compound & symmetry & functional & remark & average interlayer spacing [Å] \\
\hline
ScSbSe$_{2}$Te & Cm, no. 8 & HSE06+D3 & - & 9.872 \\
PtSn$_{2}$Nb$_{2}$S$_{10}$ & Cm, no. 8 & r2SCAN+D3(BJ) & - & 5.715 \\
ordered Sb$_{2}$S$_{1.5}$Te$_{1.5}$ & P2/m, no. 10 & r2SCAN+D3(BJ) & - & 10.10 \\
SnSSe & C2/m, no. 12 & HSE06+D3 & - & 6.259 \\
ordered SnS$_{1.6}$Se$_{0.4}$ & C2/m, no. 12 & r2SCAN+D3(BJ) & - & 6.029 \\
S4 V1 W1 & Cm, no. 8 & r2SCAN+D3(BJ) & - & 5.973 \\
MnCoNiSe$_{3}$ & P2$_{1}$/m, no. 11 & r2SCAN+rVV10 & doubtful & 6.059 \\
Ge$_{2}$PtSe$_{2}$Te$_{2}$ & C2/m, no. 12 & HSE06+D3 & - & 8.338 \\
HfMoSn$_{3}$Se$_{10}$ & Cm, no. 8 & r2SCAN+rVV10 & - & 6.182 \\
Mo$_{3}$S$_{2}$Se$_{3}$Te & Cm, no. 8 & r2SCAN+D3(BJ) & - & 6.522 \\
NbMoS$_{2}$Se$_{2}$ & C2/m, no. 12 & r2SCAN+D3(BJ) & - & 6.280 \\
PdZrWSe$_{6}$ & Cm, no. 8 & r2SCAN+D3(BJ) & - & 6.076 \\
USbAsO6 & Cm & r2SCAN+D3(BJ) & - & 4.876 \\
Bi$_{3}$SbS$_{2}$Te$_{4}$ & Pm, no. 6 & HSE06+D3 & - & 10.19 \\
Mo2 Re1 S5 Te1 & Cm, no. 8 & r2SCAN+D3(BJ) & - & 6.349 \\
HfSTe & P2/m, no. 10 & r2SCAN+D3(BJ) & - & 6.514 \\
ordered MoS$_{0.5}$SeTe$_{0.5}$ & C2/m, no. 12 & HSE06+D3 & - & 6.699 \\
TaW4S8Se2 & Cm & r2SCAN+D3(BJ) & - & 6.191 \\
In$_{2}$ZrSe$_{3}$ & P2$_{1}$/m, no. 11 & r2SCAN+rVV10 & - & 10.28 \\
ZrVS$_{2}$Se$_{2}$ & P2/m, no. 10 & r2SCAN+D3(BJ) & - & 5.952 \\
SbSeO & C2, no. 5 & rVV10 & - & 4.212 \\
HfSn$_{2}$S$_{2}$Se$_{4}$ & C2/m, no. 12 & HSE06+D3 & - & 6.326 \\
ordered Hf$_{0.6}$Ti$_{0.4}$S$_{2}$ & C2/m, no. 12 & r2SCAN+D3(BJ) & - & 5.809 \\
ordered In$_{2}$S$_{1.5}$Se$_{1.5}$ & Pm, no. 6 & r2SCAN+D3(BJ) & - & 13.56 \\
CoTeBr & C2/m & r2SCAN+rVV10 & - & 6.010 \\
Hf3TiS4Se4 & Cm & HSE06+D3 & - & 6.185 \\
titanium disulfide & C2/m, no. 12 & r2SCAN+D3(BJ) & - & 5.795 \\
ordered ZrS$_{1.5}$Se$_{0.5}$ & C2/m, no. 12 & HSE06+D3 & - & 6.255 \\
BiSbS$_{3}$ & C2/m, no. 12 & HSE06+D3 & - & 9.470 \\
ordered Sb$_{2}$S$_{0.5}$Te$_{2.5}$ & Cm, no. 8 & HSE06+D3 & - & 10.25 \\
Hf$_2$Ta$_2$S$_3$Se$_5$ & No. 6 & r2SCAN+D3(BJ) & - & 6.124 \\
hafnium pentatelluride & Cm, no. 8 & HSE06+D3 & - & 7.117 \\